Computed values

Sr-Ga compound SrGa7 (#123) / PBEsol with the coupling to phonons / Sommerfeld coefficient γ 6.54 mJ/(mol K²)
nickel gallium phosphide (Ni5GaP) (#123) / PBEsol with the coupling to phonons / Sommerfeld coefficient γ 2.62 mJ/(mol K²)
YSbTe (P4/nmm) / PBEsol with the coupling to phonons / Sommerfeld coefficient γ 3.46 mJ/(mol K²)
Ba-Cu-Ga compound BaCu2Ga (#166) / PBEsol with the coupling to phonons / Sommerfeld coefficient γ 6.95 mJ/(mol K²)
LiRhBeAl (F-43m) / PBEsol with the coupling to phonons / Sommerfeld coefficient γ 4.84 mJ/(mol K²)
Rh3TlSn2 (P6/mmm) / PBEsol with the coupling to phonons / Sommerfeld coefficient γ 8.29 mJ/(mol K²)
Lu-Pt-Au compound LuPtAu (#107) / PBEsol with the coupling to phonons / Sommerfeld coefficient γ 4.09 mJ/(mol K²)
CoLaSiH (#129) / PBEsol with the coupling to phonons / Sommerfeld coefficient γ 7.35 mJ/(mol K²)
BaLa3Bi4 (Pm-3m) / PBEsol with the coupling to phonons / Sommerfeld coefficient γ 14.38 mJ/(mol K²)
hafnium niobium carbide (Hf3NbC4) (#221) / PBEsol with the coupling to phonons / Sommerfeld coefficient γ 5.71 mJ/(mol K²)
ReGa4 (Im-3m) / PBEsol with the coupling to phonons / Sommerfeld coefficient γ 7.69 mJ/(mol K²)
Ca-Cu-In compound CaCuIn2 (#63) / PBEsol with the coupling to phonons / Sommerfeld coefficient γ 3.69 mJ/(mol K²)
Lu-Au compound LuAu2 (#139) / PBEsol with the coupling to phonons / Sommerfeld coefficient γ 2.73 mJ/(mol K²)
Li-Ir-In compound LiIrIn2 (#225) / PBEsol with the coupling to phonons / Sommerfeld coefficient γ 4.76 mJ/(mol K²)
MgZr2Re (Fm-3m) / PBEsol with the coupling to phonons / Sommerfeld coefficient γ 8.44 mJ/(mol K²)
molybdenum hydride (Mo2H3) (#164) / PBEsol with the coupling to phonons / Sommerfeld coefficient γ 4.79 mJ/(mol K²)